1. (001)-oriented WSBr surface (F-43m), 5.0 Å thick layer: DFT (PBE) surface energy per unit area 0.27 J/m2
2. (001)-oriented MoPt2-type VPt2 surface, 12.6 Å thick layer: DFT (PBE) surface energy per unit area 2.19 J/m2
3. NiAgIn4 (I422), (100) surface, 10.2 Å film: SevenNet-0 (machine-learned potential) surface energy per unit area 0.40 J/m2
4. (110)-oriented zinc-blende copper(I) bromide surface, 4.0 Å thick layer: PBEsol+D3(BJ) (remark: doubtful: it includes the strain energy of another functional's geometry) surface energy per unit area 0.35 J/m2
5. (001)-oriented C54-titanium disilicide surface, 6.4 Å thick layer: DFT-LDA (remark: doubtful: it includes the strain energy of another functional's geometry) surface energy per unit area 2.28 J/m2
6. (001)-oriented PdNi5 surface (P2/m), 18.3 Å thick layer: MACE-MPA-0 (machine-learned potential) surface energy per unit area 2.40 J/m2
7. (110)-oriented B3 titanium carbide surface, 8.3 Å thick layer: DFT (PBE) surface energy per unit area 1.99 J/m2 [observed: TiC (Fm-3m): mean surface energy 1.19 J/m² (face)]
8. (110)-oriented TiCo2Mn surface (Fm-3m), 6.0 Å thick layer: r2SCAN meta-GGA (remark: doubtful: it includes the strain energy of another functional's geometry) surface energy per unit area 2.60 J/m2
9. (001)-oriented Fe2Co2Ni surface (C2/m), 5.5 Å thick layer: vdW-DF-C09 (remark: doubtful: it includes the strain energy of another functional's geometry) surface energy per unit area 3.44 J/m2
10. (100)-oriented ordered Ba0.5Sr0.5F2 surface (P4/nmm), 6.3 Å thick layer: DFT (PBEsol) surface energy per unit area 0.51 J/m2
11. (10-10)-oriented MnPdGe surface (P-62m), 10.1 Å thick layer: MACE-MPA-0 (machine-learned potential) surface energy per unit area 1.24 J/m2
12. (100)-oriented ordered Ga0.5Al0.5 surface (Cmmm), 18.2 Å thick layer: BLYP (remark: doubtful: it includes the strain energy of another functional's geometry) surface energy per unit area 0.14 J/m2
13. TaNbC2 (R-3m), (11-20) surface, 6.3 Å film: r²SCAN+SOC (remark: doubtful: it includes the strain energy of another functional's geometry) surface energy per unit area 3.36 J/m2
14. (010)-oriented Sc2Pt3Si2 surface (Pbam), 8.7 Å thick layer: DFT (PBE) surface energy per unit area 1.78 J/m2
15. (100)-oriented Sr2TiSnO6 surface (I4/m), 5.6 Å thick layer: MACE-MPA-0 (machine-learned potential) surface energy per unit area 0.88 J/m2
16. (11-20)-oriented h-BN-type magnesium oxide surface, 5.3 Å thick layer: DFT-LDA (remark: doubtful: it includes the strain energy of another functional's geometry) surface energy per unit area 1.50 J/m2 [observed: MgO (Fm-3m): mean surface energy 1.15 J/m² (surface enthalpy, heat of solution)]
17. (010)-oriented BeZn2S2Se surface (Imm2), 5.6 Å thick layer: DFT (PBEsol) surface energy per unit area 0.60 J/m2
18. (10-10)-oriented Hf3Sb2S3 surface (P-62m), 6.2 Å thick layer: DFT (PBEsol) surface energy per unit area 1.45 J/m2
19. titanium nitride (TiN), (001) slab, 14.7 Å thick layer: DFT (PBEsol) surface energy per unit area 1.55 J/m2
20. CdO (Fm-3m), (001) surface, 20.9 Å film: PW91 (remark: doubtful: it includes the strain energy of another functional's geometry) surface energy per unit area 0.55 J/m2 [observed: CdO (Fm-3m): mean surface energy 0.5 J/m² (rough surface enthalpy from heat of dissolution of powder, heat of solution calorimetry)]
21. (100)-oriented Mo2Re surface (Fmmm), 4.7 Å thick layer: r2SCAN meta-GGA (remark: doubtful: it includes the strain energy of another functional's geometry) surface energy per unit area 3.65 J/m2
22. (001)-oriented monoclinic aluminum niobate surface (C2/m), 18.5 Å thick layer: PET-OMat-S (machine-learned potential) surface energy per unit area 0.68 J/m2
23. (100)-oriented TiTa2W3 surface (P2/m), 8.4 Å thick layer: r2SCAN meta-GGA (remark: doubtful: it includes the strain energy of another functional's geometry) surface energy per unit area 3.34 J/m2
24. Mg2ZnSi2 (P2/c), (001) surface, 13.3 Å film: PBE+D4 (remark: doubtful: it includes the strain energy of another functional's geometry) surface energy per unit area 0.92 J/m2
25. L10 NiPd (P4/mmm), (110) surface, 7.5 Å film: MEAM (force field) surface energy per unit area 1.72 J/m2
26. (010)-oriented MnCoSi surface (Pnma), 3.5 Å thick layer: r2SCAN meta-GGA (remark: doubtful: it includes the strain energy of another functional's geometry) surface energy per unit area 2.05 J/m2
27. (010)-oriented AuCu3Sn4 surface (C2/m), 6.4 Å thick layer: DFT-LDA (remark: doubtful: it includes the strain energy of another functional's geometry) surface energy per unit area 1.16 J/m2
28. (11-20)-oriented ordered Ga0.2Al0.8P surface (R3m), 5.8 Å thick layer: MACE-MPA-0 (machine-learned potential) surface energy per unit area 0.82 J/m2
29. (10-10)-oriented Hf2CH surface (R-3m), 4.7 Å thick layer: DFT (PBEsol) surface energy per unit area 2.44 J/m2
30. (11-20)-oriented Ga2AlAs3 surface (P3m1), 4.1 Å thick layer: DFT (PBEsol) (remark: doubtful: it includes the strain energy of another functional's geometry) surface energy per unit area 0.59 J/m2
31. KIn2Ga2 (I4/mmm), (100) surface, 11.5 Å film: PET-OMAD-S (machine-learned potential) surface energy per unit area 0.49 J/m2
32. (10-10)-oriented ordered Zr0.5Ti0.5N surface (R-3m), 3.6 Å thick layer: DFT (PBE) (remark: doubtful: it includes the strain energy of another functional's geometry) surface energy per unit area 2.66 J/m2